DFT results

At the r2SCAN with a full core hole level, an O atom (neighbours Ga at 1.98 Å (which has 5 O), In at 2.07 Å (4 O), In at 2.08 Å (5 O); 3.18 Å from the defect) at an O vacancy (charge +2; the missing O was bonded to 2 In, 1 Ga and 1 Zn; nearest metals In at 2.3 Å, Zn at 2.5 Å, In at 3.0 Å, Ga at 3.3 Å and Ga at 3.4 Å) in amorphous phase of InGaZnO4 (270 K/ps quench) (1 eV broadening, energy scale calibrated to ZnO's measured peak) (remark: such values missed their lab check; a learned potential made the glass; includes a lasting rearrangement of the glass) shows an O K-edge XANES onset energy at σ = 0.25 Mb of 531.31 eV, a normalized first moment of the O K-edge XAS spectrum over 528–548 eV of 538.54 eV, an O K-edge XAS peak position (1st of 3 peaks) of 532.6 eV, an O K-edge NEXAFS peak energy (2nd peak out of 3) of 539.7 eV and a position of the 3rd of 3 oxygen K-edge X-ray absorption peaks of 544.3 eV.